Simulation summary

| Crystal | Symmetry | Case | Theory | Remark | Result |
|---|---|---|---|---|---|
| bare Pt(111) following oxygen adsorption, 11.2 × 10¹⁴ cm⁻² O added | - | cell area 0.80 nm² | r2SCAN+rVV10 | a rebuilt layer, which a real surface needn't reach; r2SCAN+rVV10's magnetism here may be an artefact | initial mean Bader charge on lifted surface Pt with 4 bonds to added O -0.06 e; final mean Bader charge on lifted surface Pt with 4 bonds to added O 1.13 e; Pt–Pt distance prior to modification, averaged over the intact back bonds of a lifted surface Pt that ends up bound to 4 added O 2.776 Å; Pt–Pt distance following modification, averaged over the intact back bonds of a lifted surface Pt carrying 4 added O 3.080 Å |
| β-ZrF4(100) | - | reaction Zr* + 4 F* + 2 SiCl4(g) → Zr vacancy + ZrF2Cl2(g) + 2 SiFCl3(g) at a top Zr atom (originally bonded to 6 F), 1.54 nm² cell | r2SCAN+rVV10 | this method missed its lab check on which materials etch | overall reaction energy per removed atom 2.76 eV |
| adsorbed atomic I on Si-terminated tetragonal-phase MoSi2(112) precovered with 7.3 × 10¹⁴ Si atoms/cm² | - | A = 1.24 nm² | rev-vdW-DF2 | the surface itself rearranges; the layer rearranges into a lower form than its reference; the search may have missed a lower arrangement of the layer | shortest adsorbate-to-substrate I–Si bond distance 2.55 Å |
| Si(100) (2×1) reconstructed surface with every dimer atom capped by one H | - | reaction Si-H* + HfCp2Me2 → Si-Me* + HfH(C5H5)2Me (HfCp2Me2 = bis(cyclopentadienyl)dimethylhafnium), supercell area of 1.18 nm² | r2SCAN+rVV10 | this method missed its lab check on barriers | E_a from the adsorbed state 1.10 eV; saddle-point energy relative to the isolated reactants 0.58 eV |
| coincidence interface of tetragonal MoSi2(110) with Ti-terminated TiN(111) | - | 4:9 coincidence cell, rotation angle 0.1°, TiN strained by 0.9% and 0.6% | PBEsol | not checked against measurements; an idealized interface | work of cleaving inside the MoSi2, leaving its interfacial layer attached 4.34 J m-2 |
| WO3 | P21/c | interstitial Cu | r2SCAN | - | Bader charge of the Cu atom in charge state +3 1.34 e; Bader charge of the Cu atom in charge state +2 1.24 e; Bader charge of the Cu atom in charge state +1 0.90 e |
| amorphous In-Ga oxide (In:Ga = 3:1) | - | In atom (bonded to 6 O; 3.41 Å from the defect) at interstitial H (charge +1; as a hydroxyl; nearest metals Ga at 2.3 Å, In at 2.6 Å, In at 2.8 Å, In at 3.0 Å and In at 3.0 Å) | HSE06 on r2SCAN geometries | such values missed their lab check, which had only other elements; a learned potential made the glass | C_Q (e²qQ/h) of ¹¹⁵In 298 MHz |
| tetragonal (P42/nmc) ZrO2 doped with 6.25 at.% Ce (cation basis) | - | epitaxially strained to the (111) plane of the polar phase at 0% biaxial strain, in its own lowest-energy orientation, single Zr30Ce2O64 SQS | r2SCAN | the same calculation in r2SCAN+rVV10 missed its lab check | tr(ε^S)/3 (static, relative) 55.7; zero-frequency out-of-plane permittivity, strain-clamped, with the fourfold axis roughly 55° from the film normal 56.0; smallest principal value of ε_r^S (static) 19.2; intermediate principal clamped static permittivity ε^S 72.6; maximum principal static dielectric constant, strain-clamped 75.3 |
| a-InGaZnO (In:Ga:Zn = 2:3:1) with one O atom replaced by N | - | O site, defect-free cell: d(O–Ga) = 1.91 Å, d(O–Zn) = 1.95, 1.98 Å, d(O–In) = 2.20 Å | HSE06 (relaxed in HSE06) | a learned potential made the glass; not checked against measurements, and a related check on crystals missed; one site in one model | O vacancy filling energy relative to ½N2 (q = 0 empty, q = -1 filled, E_F at the CBM, negative if exothermic) -0.28 eV; O vacancy filling energy relative to ½N2 (q = +2 empty, q = -1 filled, E_F at the CBM, negative if exothermic) -1.35 eV |
| tetragonal (P42/nmc) ZrO2 with La on 12.5% of the cation sites and Ta on 12.5% of the cation sites | - | stress-free, one quasi-random Zr24La4Ta4O64 cell | PBEsol | not checked against measurements | pseudocubic lattice parameter, shortest axis 5.146 Å; intermediate-length cell edge in the pseudocubic setting 5.158 Å; longest edge of the pseudocubic cell 5.212 Å |
| low-k organosilicate glass (SiCOH) with a 2:3 CH3:Si ratio (Si27C18O45H54 supercell) | - | one N2 molecule, lowest-energy interstitial site of one cell, centre 3.12 Å from the nearest pristine host atom, shortest contact with the host N···H 2.66 Å | rev-vdW-DF2 on r2SCAN+rVV10 geometries | not checked against measurements; the glass is a bond-switching model | solution energy E_sol (gas-phase reference, negative = bound) -0.25 eV |
| amorphous Nb2O5 | - | reaction Nb-O + H2O → Nb-OH + H-O of one molecule with one Nb-O bond, at one 1.91 Å bond picked as typical, with the attacked Nb bonded to 5 O, and the leaving O to 2 Nb at an angle of 151° to the bond | rev-vdW-DF2 on r2SCAN+rVV10 geometries | the same calculation in r2SCAN+rVV10 missed its lab check on reaction energies; a learned potential made the glass; other bonds change too; the search is unsure in glasses with a metal; the attacked bond doesn't fully break | ΔE_r with respect to the isolated gas molecule and the empty glass host (exothermic if < 0) -0.44 eV |
| a-Al2O3 with an OH site density of 7.2 sites/nm² | - | MoO2Cl2 adsorbed on a full inhibitor layer of isopropanol (bound by iPrOH + OH* → C3H7O* + H2O; 3.6 per nm²), less one molecule per cell,, supercell area of 1.11 nm² | rev-vdW-DF2//r2SCAN+rVV10 | not checked against measurements; one patch of a glass that a learned potential made; the slab has a lower form | molecular ΔE_ads (negative for binding) -1.02 eV |
| an isolated pair of neutral Te atoms | - | lowest electronic state found, spin-unrestricted | scalar-relativistic r2SCAN | - | net number of unpaired electrons at 0.8 Å 2; net number of unpaired electrons at 0.9 Å 2; net number of unpaired electrons at 1 Å 2; net number of unpaired electrons at 1.1 Å 2; net number of unpaired electrons at 1.2 Å 2; net number of unpaired electrons at 1.3 Å 2 |
| aqueous conversion of [InCl(OH)(H2O)4]⁺ (octahedral, singlet) to [InCl(OH)(H2O)5]⁺ (pentagonal bipyramidal, singlet) | - | H₂O(l) used to balance the equation | r2SCAN-D4/SMD//B3LYP-D4 with no outer waters | not checked against measurements | standard ΔG at 25 °C 9.9 kJ mol⁻¹ |
| ordered Hf0.5Zr0.5O2 | #7 | Ti-for-Hf substitution, polar orthorhombic phase, Hf and Zr in alternate (001) planes, charge +2, spin 1, about C1 symmetry, nucleus: O with 1 Ti at 1.94 Å, 2 Zr at 2.16 to 2.36 Å and 1 Hf at 2.31 Å, 2.66 Å from the atom with the most spin | DD-PBE0 on HSE06 geometries | a lower, rearranged state exists | isotropic ¹⁷O hyperfine constant A_iso -2.48 MHz; ¹⁷O axial hyperfine parameter b with A∥ = a + 2b -2.85 MHz; ¹⁷O quadrupole coupling constant 1.30 MHz; Voronoi spin population of the atom 0.031 electrons |
| step Ta(CH3O)2* + H* → Ta(CH3O)* + CH3OH* on TaSi2(10-12) with Si termination | - | - | harmonic transition-state theory on r2SCAN+rVV10//rev-vdW-DF2 | the same calculation in rev-vdW-DF2 missed its lab check on barriers; a lower path, on which other bonds change too, may exist | log10 k_fwd (s⁻¹ per site, unit coverages) at 200 °C -5.7; log10 k_fwd (s⁻¹ per site, unit coverages) at 300 °C -2.3; log10 k_fwd (s⁻¹ per site, unit coverages) at 400 °C 0.0; base-10 logarithm of the per-site reverse rate constant in s⁻¹ at 300 °C and unit coverages 7.4 |
| cyclo[CH(SiH2)CHCHCHCH]/CoSi2(111) adsorption system (Si-terminated surface) | - | - | rev-vdW-DF2 | - | Bader net charge Q_ads -0.32 e; adsorbate-induced work function change, one adsorbate per 1.12 nm² -0.75 eV; highest unscaled harmonic adsorbate frequency ω_max 3112 1/cm |
| one HCl molecule on suspended single-layer h-BN with a tetravacancy (one N plus its three neighbors) whose 6 edge atoms are substituted with O | - | - | transition-state theory on r2SCAN+rVV10 | not checked against measurements; rough, by a factor of ten or more; no tunnelling | log10 of the permeation rate per pore in s⁻¹ from the gas at 1 bar and 25 °C -23.1; common logarithm of the kinetic prefactor in s⁻¹ for transmission through one opening from gas at 1 bar and 25 °C 3.8; log10 of the permeation rate per pore in s⁻¹ from the gas at 1 bar and 400 °C -7.5; common logarithm of the kinetic prefactor in s⁻¹ for transmission through one opening from gas at 1 bar and 400 °C 4.4 |
| gaseous GeCl2(C2H4)⁻ | - | doublet, anion of: dichloro(ethylene)germanium | ωB97X-D3(BJ) | - | Hirshfeld charge on Ge 0.04 e; lowest Hirshfeld partial charge on any Cl atom -0.37 e; highest Hirshfeld charge on any Cl atom -0.35 e; ethylene ligand charge (Hirshfeld) -0.32 e; Hirshfeld atomic spin population of germanium 0.14; Hirshfeld spin density on each chlorine atom 0.01 |
| SiO2/Si(001) interface | - | O atom (bonded to 2 Si at 1.63 Å with an angle of 130°; 3.1 Å from the defect's centre; 2.9 Å into the amorphous SiO2 from the interface) at a Si dangling bond (backed by three Si, a model of the Pb1 centre) with added NH2 (charge 0; 0.6 Å into the amorphous SiO2 from the interface) in a stack | HSE06 | one small model of the interface | ground-state IAO charge of O -0.93 e |
| bilayer of WSSe (S-W-Se from the bottom) in AbA AcA stacking | - | stacking written from the bottom layer up, anion sites capitalized | optB86b-vdW | not checked against measurements; sensitive to the choice of valence shells | energy difference ΔE with respect to the AbA BaB stacking order 69.15 meV per unit cell; interlayer spacing d (between the facing atomic planes) 3.689 Å |
| V_O with 2 N substituted for 2 adjacent O near the amorphous SiO2/amorphous InGaZnO4 interface (model 2) | - | within non-crystalline InGaZnO4, 6.6 Å from interface no. 1 | TASK | one site in one model; a metastable level in HSE06; the glass itself may hold the carrier; the same calculation in HSE06 missed its lab check | ε(+1/0) − E_VBM, a-InGaZnO4 0.28 eV |
| TiO2:Al,Ta (rutile, 1 Al_Ti + 1 Ta_Ti in 8 f.u.) | - | most stable candidate in the search, 0% biaxially strained (110) layer with Cm symmetry, rutile prototype axes with b ≥ a, monodomain at 0 K with no strain relaxation | PBEsol | the same calculation in r2SCAN+rVV10 missed its lab check; for one orientation of the dopants; the cell is polar, so this may be a frozen ferroelectric's response; undoped rutile TiO2 comes out much too soft | lowest principal value of the static dielectric constant κ 100; intermediate principal static dielectric constant 105; static dielectric constant ε_s (largest principal component) 151 |
| monoclinic HfO2 | P21/c | interstitial C, net spin 0 μB at charge 0 and 1 μB at charge -1, in a metastable form at charge 0 | DD-r2SCAN | a lower electronic state was found; one charge is never the lowest (negative U); such values missed their lab check | structural relaxation energy of the q = 0 state from the atomic positions of the q = -1 state 1.56 eV; electron–phonon coupling strength (Huang–Rhys factor) in charge state 0, from the geometry of charge state -1 44; effective vibrational quantum ħΩ at charge 0 along the generalized coordinate Q between charge states 0 and -1 32 meV; structural relaxation energy of the q = -1 state from the atomic positions of the q = 0 state 1.50 eV; electron–phonon coupling strength (Huang–Rhys factor) in charge state -1, from the geometry of charge state 0 39; effective vibrational quantum ħΩ at charge -1 along the generalized coordinate Q between charge states 0 and -1 35 meV |
| amorphous phase of In-Ga-Zn-O with 1:1:2 cation stoichiometry | - | In atom (neighbours O at 2.06, 2.12, 2.14 and 2.37 Å; nearest metal Zn at 2.80 Å; 1.93 Å from the defect) with the most spin in its sphere at an O vacancy holding one H (charge 0; as H on metal; the missing O was bonded to 2 Ga and 1 Zn; nearest metals In at 1.9 Å, Zn at 2.2 Å, Ga at 2.7 Å, In at 3.0 Å and Ga at 3.1 Å) | LAK on r2SCAN geometries | not checked against measurements; a learned potential made the glass; it may ionize in a larger cell; the isotropic part lacks core polarization; this form is never the stable one in HSE06 | isotropic hyperfine interaction with the indium-115 nucleus 4163 MHz; ¹¹⁵In HFCC (smallest-magnitude principal component) 4076 MHz; A_mid(¹¹⁵In) (hyperfine principal value of intermediate magnitude) 4083 MHz; A_max(¹¹⁵In) (hyperfine principal value of largest magnitude) 4331 MHz |
| tungsten silicide (WSi2) | #139 | Ni diffusion by exchange with a vacancy, replacing silicon, with a silicon-site vacancy as its partner | PBEsol on r2SCAN geometries | the same calculation in r2SCAN missed its lab check; may not be converged with the cell's size; a lower, disordered structure isn't counted | diffusion activation energy at constant vacancy concentration 0.93 eV |
| initially bare amorphous InGaZnO4, after replacing 12.0 O per nm² by S | - | 1.16 nm² cell | r2SCAN+rVV10 | a rebuilt layer, which a real surface needn't reach; from a provisional projection; one patch of a glass that a learned potential made; the slab may be too thin | initial mean ICOHP of intact Zn–O backbonds, surface Zn later bonded to 3 added S -1.60 eV; avg. ICOHP (Zn–O back bonds, intact), after modification, surface Zn bound to 3 added S -1.61 eV |
| the gas-phase dissociative ionization e⁻ + ZrCl(NH2) → ZrCl + NH2⁺ + 2 e⁻ | - | - | B2GP-PLYP-D3(BJ)//ωB97X-D3(BJ) | not checked against measurements; a ground state's spin is unsure | thermochemical threshold E_th(0 K) 15.62 eV |
| the gas-phase dissociative electron attachment e⁻ + AlCl(OH)2 → Al(OH)2 + Cl⁻ | - | - | r2SCAN-D4//ωB97X-D3(BJ) | not checked against measurements | thermochemical threshold E_th(0 K) 1.43 eV |
| zincite (zinc(II) oxide) | - | Se-for-O substitution, net charge 0 e | r2SCAN | - | 4-atom average of the Zn net atomic charge (Bader) at 2.3 Å from the defect center 1.15 e; Bader atomic charge at a single Zn site (distance to defect centre: 3.2 Å) 1.29 e; 10-atom average of the O net atomic charge (Bader) at 3.3 Å from the defect center -1.27 e; 2-atom average of the O net atomic charge (Bader) at 5.2 Å from the defect center -1.27 e |
| an adlayer of CN on Mo(110) | - | 1.12 nm² cell | rev-vdW-DF2 | - | surface work function at 0.9 adsorbates/nm² 4.91 eV; average net Bader charge on each adsorbate at 0.9 nm^-2 -1.36 e; surface work function at 1.8 adsorbates/nm² 4.96 eV; average net Bader charge on each adsorbate at 1.8 nm^-2 -1.37 e; surface work function at 2.7 adsorbates/nm² 5.00 eV; average net Bader charge on each adsorbate at 2.7 nm^-2 -1.33 e |